Y3Pt2Ag (Cmmm) | DFT (r2SCAN) | cell volume per atom 21.9 Å3/atom
BaLaNi10 (Pmmm) | DFT (r2SCAN) | cell volume per atom 14.4 Å3/atom